{"compound": "NiAl (110) surface, bare before adsorption, with 8.7 × 10¹⁴ O atoms/cm² adsorbed", "system": "0.92 nm² surface cell", "method": "r2SCAN+rVV10", "remark": "a rebuilt layer, which a real surface needn't reach; r2SCAN+rVV10's magnetism here may be an artefact", "Bader charge before modification (mean), lifted surface Al bonded to 3 added O [e]": 1.76, "mean Bader charge on the modified surface, lifted Al bonded to 3 added O [e]": 2.46, "average length of the intact Al–Ni back bonds before surface modification (lifted surface Al bonded to 3 added O) [Å]": 2.482, "mean bond length after surface treatment for the retained back bonds to nickel of a lifted surface aluminum atom binding 3 added O [Å]": 2.589}
{"compound": "Cr–Rh pair (neutral atoms, isolated)", "system": "most stable electronic state found, E = 0 for the dissociated atoms", "method": "scalar-relativistic r2SCAN", "remark": "not checked against measurements", "two-body interaction energy at 0.6 Å separation [eV]": 985.4, "two-body interaction energy at 0.7 Å separation [eV]": 537.5, "two-body interaction energy at 0.8 Å separation [eV]": 302.6, "two-body interaction energy at 0.9 Å separation [eV]": 176.7, "two-body interaction energy at 1 Å separation [eV]": 105.1, "two-body interaction energy at 1.1 Å separation [eV]": 62.28}
{"compound": "aqueous complexation of [MoO(OH)3(H2O)] by NH3 to produce [MoO(NH3)(OH)3(H2O)]", "method": "LC-ωPBE-D3(BJ)/SMD//B3LYP-D4 with no outer waters", "remark": "not checked against measurements, and ωB97M-V/SMD's mean absolute error on binding constants is 8.1 log units", "decadic logarithm of Keq at 25 °C": 4.2}
{"compound": "alpha-Al2O3", "system": "interstitial O (O_i), total magnetic moment 2 μB for q = +2 and 1 μB for q = +1", "method": "HISS", "remark": "the same atoms are lower as another defect; the spin is unsure; from an extrapolated curve; such values missed their lab check", "energy released on relaxing charge state +2 from the equilibrium geometry of charge state +1 to its own [eV]": 1.63, "Huang–Rhys factor in charge state +2, starting from the geometry of charge state +1": 29}
{"compound": "pristine W(110)", "system": "surface W atom (bonded to 10 W, and to Hf and I of the adsorbate; level with the adsorbate-free surface's top heavy atom; one of 4 alike) beside intact adsorbed HfI4, surface coverage 0.88 nm⁻²", "method": "RPBE ΔSCF on r2SCAN+rVV10 geometries", "remark": "its lab check passed, but had no case like this; partly dissociated, with a bond stretched by over 18%", "W 4f7/2 binding energy (referenced to the Fermi level, calibrated to one measured line) [eV]": 31.07, "EB(W 4f7/2) − EB(substrate W 4f7/2) [eV]": -0.32}
{"compound": "otherwise H-covered Si(001)-2×1", "system": "band of the rock of SiH2 bonded to Cl and Ge (one mode per cell) at the reacting site after the step SiH2Cl2(g) → SiH2Cl* + Cl* (at the two atoms of one dimer (bare Si and bare Ge)), 2.4 nm² cell", "method": "DFT-PBEsol", "remark": "not checked against measurements; the product may have lower forms; rough, from few k-points", "IR intensity per cell summed over both in-plane directions [km/mol]": 4.8}
{"compound": "amorphous 2:1:3 indium-gallium-zinc oxide", "system": "O atom (bonded to 1 In, 1 Ga and 2 Zn at 1.87 to 2.15 Å), pristine, quenched model 2", "method": "DFT (r2SCAN)", "remark": "such values missed their lab check; a learned potential made the glass", "C_Q(¹⁷O) [MHz]": 2.19, "EFG tensor asymmetry": 0.55}
{"compound": "NH3* on Co(0001)", "method": "RPBE//rev-vdW-DF2", "remark": "the same calculation in rev-vdW-DF2 missed its lab check", "adsorption energy E_ads (negative = bound) [eV]": -0.41}
{"compound": "Be–Rh pair (neutral atoms, isolated)", "system": "most stable electronic state found, E = 0 for the dissociated atoms", "method": "scalar-relativistic Hartree-Fock", "remark": "not checked against measurements", "two-body interaction energy at 0.4 Å separation [eV]": 733.6, "two-body interaction energy at 0.45 Å separation [eV]": 527.2, "two-body interaction energy at 0.5 Å separation [eV]": 388.4, "two-body interaction energy at 0.6 Å separation [eV]": 223.5, "two-body interaction energy at 0.7 Å separation [eV]": 133.6, "two-body interaction energy at 0.8 Å separation [eV]": 80.59}
{"compound": "amorphous WO3 with 4.1 OH per nm² (a model of tungsten's native oxide)", "system": "reaction O-H* + MoO2Br2 → O-MoOBr2(OH)*, 1.46 nm² cell, gas at 10 Pa", "method": "transition-state theory on HSE06-D3(BJ)//r2SCAN+rVV10", "remark": "r2SCAN+rVV10 missed its lab check on sticking probabilities; a lower path may exist; one patch of a glass that a learned potential made; with estimated vibrations", "common logarithm of the forward reaction rate coefficient (per second, from the adsorbed state) at 250 °C": 9.1}
{"compound": "CH3C(CH)NC(CH3)(O)O* on Cu(111)", "method": "rev-vdW-DF2", "shortest interfacial C–Cu bond, adsorbate C to surface Cu [Å]": 2.00, "shortest interfacial N–Cu bond, adsorbate N to surface Cu [Å]": 1.95, "shortest interfacial O–Cu bond, adsorbate O to surface Cu [Å]": 1.99, "length of the longest C-C bond within the adsorbed species [Å]": 1.52, "r_max(C–N), adsorbate-internal bonds [Å]": 1.47, "r_max(C–O), adsorbate-internal bonds [Å]": 1.43}
{"compound": "reaction Ru(chd)(CO)* → Ru(CO)* + chd* on Ru(0001)", "system": "chd: 1,3-cyclohexadiene", "method": "r2SCAN+rVV10//rev-vdW-DF2", "remark": "the same calculation in rev-vdW-DF2 missed its lab check; close to its periodic image, so may depend on the cell's size; DFT didn't follow the whole path", "reaction barrier measured from the adsorbed reactant [eV]": 0.84}